Computed values

| formula | system | method | remark | result |
|---|---|---|---|---|
| amorphous 3:1:1 indium-gallium-zinc oxide | O atom (bonded to 2 In and 2 Zn; to 3 In and 1 Zn without the defect; 3.79 Å from the defect) at an O vacancy (charge +2; the missing O was bonded to 3 In; nearest metals In at 2.4 Å, In at 2.5 Å, In at 3.0 Å, Zn at 3.1 Å and In at 3.2 Å) | HSE06 on r2SCAN geometries | such values missed their lab check; a learned potential made the glass | oxygen-17 quadrupolar coupling C_Q 2.03 MHz |
| amorphous In-Ga-O with In:Ga = 3:1 | O atom (bonded to 4 In; 3.20 Å from the defect) at an O vacancy holding two H (charge +2; as one H on metal and a hydroxyl; the missing O was bonded to 4 In; nearest metals In at 2.2 Å, In at 2.2 Å, In at 2.2 Å, In at 2.7 Å and In at 3.8 Å) | HSE06 on r2SCAN geometries | such values missed their lab check; a learned potential made the glass | oxygen-17 quadrupolar coupling C_Q -2.57 MHz |
| amorphous 1:2:1 indium-gallium-zinc oxide | O atom (bonded to 1 In, 2 Ga and 1 Zn; 3.63 Å from the defect) at interstitial H (charge +1; as a hydroxyl; nearest metals Ga at 2.5 Å, Ga at 2.5 Å, Zn at 2.9 Å, In at 3.0 Å and In at 4.0 Å) | r2SCAN | such values missed their lab check; a learned potential made the glass; includes a lasting rearrangement of the glass | oxygen-17 quadrupolar coupling C_Q -3.03 MHz; quadrupolar asymmetry 0.44 |
| amorphous 2:3:1 indium-gallium-zinc oxide | O atom (bonded to 3 Ga; 3.05 Å from the defect) at an O vacancy with one H 2.9 Å away (charge -1; as H on metal; the missing O was bonded to 1 In and 2 Ga; the metals nearest to the vacant site are Ga at 1.4 Å, Ga at 1.6 Å, In at 2.2 Å, Ga at 2.8 Å and Ga at 3.5 Å) | r2SCAN | such values missed their lab check; a learned potential made the glass; metals trap two of the electrons, and in HSE06 such forms are almost never as stable as charge +1 | oxygen-17 quadrupolar coupling C_Q 4.51 MHz; quadrupolar asymmetry 0.82 |
| amorphous 2:1:3 indium-gallium-zinc oxide | O atom (bonded to 2 In and 1 Ga; 2.47 Å from the defect) at an O vacancy holding two H (charge 0; as two H on metals; the missing O was bonded to 3 In and 1 Zn; nearest metals In at 2.0 Å, Zn at 2.3 Å, In at 2.5 Å, In at 2.5 Å and Zn at 2.6 Å) | LAK on r2SCAN geometries | such values missed their lab check; a learned potential made the glass | oxygen-17 quadrupolar coupling C_Q 4.31 MHz |
| amorphous In-Zn oxide (In:Zn = 5:1) | O atom (bonded to 4 In at 2.09 to 2.39 Å) (the lower in coupling of 2 such), defect-free, quenched sample 3 | r2SCAN with semicore states | such values missed their lab check; a learned potential made the glass | oxygen-17 quadrupolar coupling C_Q -2.09 MHz |
| amorphous In-Ga oxide (In:Ga = 1:5) | O atom (bonded to 1 In and 2 Ga at 1.84 to 2.16 Å), defect-free, quenched sample 5 | r2SCAN with semicore states | such values missed their lab check; a learned potential made the glass | oxygen-17 quadrupolar coupling C_Q 6.32 MHz |
| amorphous Ga-Zn oxide (Ga:Zn = 1:1) | O atom (bonded to 2 Ga and 2 Zn; to 1 Ga and 2 Zn without the defect; 3.63 Å from the defect) at interstitial H (charge -1; as a hydroxyl; nearest metals Zn at 2.4 Å, Zn at 2.4 Å, Zn at 2.5 Å, Zn at 2.6 Å and Ga at 2.7 Å) | HSE06 on r2SCAN geometries | such values missed their lab check; a learned potential made the glass; metals trap two of the electrons; includes a lasting rearrangement of the glass | oxygen-17 quadrupolar coupling C_Q 1.76 MHz |
| amorphous In-Zn-O with In:Zn = 1:2 | O atom (bonded to 1 In and 3 Zn at 1.97 to 2.15 Å), pristine, quenched model 5 | r2SCAN with semicore states | such values missed their lab check; a learned potential made the glass | oxygen-17 quadrupolar coupling C_Q 2.04 MHz |
| amorphous Ga-Zn-O with Ga:Zn = 5:1 | O atom (bonded to 3 Ga at 1.80 to 2.13 Å), pristine, quenched model 8 | r2SCAN with semicore states | such values missed their lab check; a learned potential made the glass | oxygen-17 quadrupolar coupling C_Q 5.41 MHz |
| amorphous Ga-Zn-O with Ga:Zn = 1:2 | O atom (bonded to 1 Ga and 2 Zn; 3.38 Å from the defect) at an O vacancy (charge 0; the missing O was bonded to 3 Ga; nearest metals Ga at 1.4 Å, Ga at 1.7 Å, Ga at 2.4 Å, Zn at 3.4 Å and Zn at 3.7 Å) | HSE06 on r2SCAN geometries | such values missed their lab check; a learned potential made the glass; includes a lasting rearrangement of the glass | oxygen-17 quadrupolar coupling C_Q 4.95 MHz |
| amorphous 1:4:1 indium-gallium-zinc oxide | O atom (bonded to 1 In and 2 Ga at 1.81 to 2.08 Å), pristine, quenched model 6 | LAK on r2SCAN geometries | such values missed their lab check; a learned potential made the glass | oxygen-17 quadrupolar coupling C_Q 4.09 MHz |
| amorphous 10:1:1 indium-gallium-zinc oxide | O atom (bonded to 3 In and 1 Ga at 1.82 to 2.46 Å), pristine, quenched model 6 | r2SCAN with semicore states | such values missed their lab check; a learned potential made the glass; the sign means little, as η is near 1 | oxygen-17 quadrupolar coupling C_Q -2.87 MHz |
| amorphous In-Zn oxide (In:Zn = 1:5) | O atom (bonded to 3 In and 1 Zn; 3.08 Å from the defect) at interstitial H (charge -1; as a hydroxyl; nearest metals Zn at 2.4 Å, Zn at 2.5 Å, Zn at 2.7 Å, Zn at 2.8 Å and In at 2.8 Å) | LAK on r2SCAN geometries | such values missed their lab check; a learned potential made the glass; it may ionize in a larger cell; metals trap two of the electrons, and in HSE06 such forms are almost never as stable as charge +1; includes a lasting rearrangement of the glass | oxygen-17 quadrupolar coupling C_Q -2.13 MHz |
| amorphous In-Ga-O with In:Ga = 1:2 | O atom (bonded to 3 In and 2 Ga; to 2 In and 2 Ga without the defect; 3.90 Å from the defect) at an O vacancy (charge +2; the missing O was bonded to 1 In and 2 Ga; nearest metals Ga at 2.1 Å, Ga at 2.2 Å, In at 2.9 Å, In at 3.3 Å and Ga at 3.4 Å) | LAK on r2SCAN geometries | such values missed their lab check; a learned potential made the glass | oxygen-17 quadrupolar coupling C_Q 2.00 MHz |
| amorphous 2:1:2 indium-gallium-zinc oxide | O atom (bonded to 1 In, 1 Ga and 2 Zn at 1.84 to 2.33 Å), pristine, quenched model 5 | LAK on r2SCAN geometries | such values missed their lab check; a learned potential made the glass | oxygen-17 quadrupolar coupling C_Q 3.86 MHz |
| amorphous In-Ga-O with In:Ga = 2:1 | O atom (bonded to 3 In and 1 Ga at 1.92 to 2.34 Å), pristine, quenched model 4 | r2SCAN with semicore states | such values missed their lab check; a learned potential made the glass | oxygen-17 quadrupolar coupling C_Q 3.33 MHz |
| amorphous 3:2:1 indium-gallium-zinc oxide | O atom (bonded to 3 In and 1 Ga; 2.50 Å from the defect) at an O vacancy holding one H (charge -1; as H on metal; the missing O was bonded to 2 In and 1 Ga; nearest metals Ga at 1.9 Å, In at 2.3 Å, In at 2.3 Å, In at 3.3 Å and In at 3.5 Å) | HSE06 on r2SCAN geometries | such values missed their lab check; a learned potential made the glass; it may ionize in a larger cell; metals trap two of the electrons, and in HSE06 such forms are almost never as stable as charge +1 | oxygen-17 quadrupolar coupling C_Q 3.50 MHz |
| amorphous Ga-Zn-O with Ga:Zn = 2:1 | O atom (bonded to 2 Ga and 1 Zn at 1.83 to 1.95 Å) (the highest in coupling of 4 such), pristine, quenched model 6 | r2SCAN with semicore states | such values missed their lab check; a learned potential made the glass | oxygen-17 quadrupolar coupling C_Q 5.57 MHz |
| amorphous InGaZnO₄ generated with a cooling rate of 270 K/ps | O atom (bonded to 2 In, 1 Ga and 1 Zn; 3.29 Å from the defect) at an O vacancy with one H 2.3 Å away (charge -1; as H on metal; the missing O was bonded to 2 In and 2 Zn; the metals nearest to the vacant site are Zn at 1.6 Å, In at 1.8 Å, Zn at 1.9 Å, In at 2.3 Å and Ga at 3.4 Å) | LAK on r2SCAN geometries | such values missed their lab check; a learned potential made the glass; it may ionize in a larger cell; metals trap two of the electrons, and in HSE06 such forms are almost never as stable as charge +1 | oxygen-17 quadrupolar coupling C_Q -2.06 MHz |
| glassy Ga₂O₃ | O atom (bonded to 3 Ga at 1.90 to 2.12 Å), pristine, quenched model 7 | r2SCAN with semicore states | such values missed their lab check; a learned potential made the glass | oxygen-17 quadrupolar coupling C_Q 5.27 MHz |
| amorphous In-Ga-Zn oxide (In:Ga:Zn = 1:3:2) | O atom (bonded to 1 In and 2 Zn; 3.27 Å from the defect) at an O vacancy (charge +2; the missing O was bonded to 2 In, 1 Ga and 1 Zn; nearest metals Zn at 2.2 Å, In at 2.3 Å, In at 2.3 Å, Ga at 2.9 Å and Ga at 3.2 Å) | r2SCAN | such values missed their lab check; a learned potential made the glass | oxygen-17 quadrupolar coupling C_Q 5.98 MHz; quadrupolar asymmetry 0.50 |
| amorphous 1:1:2 indium-gallium-zinc oxide | O atom (bonded to 2 In and 1 Ga; 3.79 Å from the defect) at an O vacancy holding two H (charge +2; as one H on metal and a hydroxyl; the missing O was bonded to 1 Ga and 2 Zn; nearest metals Ga at 1.9 Å, Zn at 2.0 Å, Zn at 2.5 Å, Ga at 3.3 Å and Zn at 3.4 Å) | r2SCAN | such values missed their lab check; a learned potential made the glass | oxygen-17 quadrupolar coupling C_Q 5.21 MHz; quadrupolar asymmetry 0.41 |
| amorphous In2O3 | O atom (of a hydroxyl; neighbours In at 2.23 Å (which has 6 O), In at 2.38 Å (5 O), In at 2.59 Å (5 O); H at 0.986 Å; 0.99 Å from the defect) at interstitial H (charge -1; as a hydroxyl; nearest metals In at 2.5 Å, In at 2.6 Å, In at 2.8 Å, In at 2.9 Å and In at 3.0 Å) | LAK on r2SCAN geometries | such values missed their lab check; a learned potential made the glass; it may ionize in a larger cell; metals trap two of the electrons, and in HSE06 such forms are almost never as stable as charge +1; includes a lasting rearrangement of the glass | oxygen-17 quadrupolar coupling C_Q -5.52 MHz; quadrupolar asymmetry 0.37 |